r2SCAN run on extra Y atom in organosilicate glass (SiCOH) with CH2 as a quarter of its bridges, charge q = +3, EF − E_VBM = Eg/2, mean of the per-cell minimum-energy sites (remark: not checked against measurements; the glass is a bond-switching model) finished: solution energy (against bulk Y) = 2.65 eV, solution energy (against a free Y atom) = -1.46 eV
ωB97M-V/SMD//B3LYP-D4 run on the aqueous cleavage of the Si-Si bond of SiH2(SiH3)-SiH3 (a cluster model of silicon) by HF2⁻, no further explicit waters, etchant at 1 mol/L, an alternative to the lowest path found, direct path with no adduct (remark: this method missed its lab check; with so few waters the barrier may be far off) finished: Gibbs energy barrier at 25 °C (largest rise from the reactants or any minimum reached first) = 73.8 kJ/mol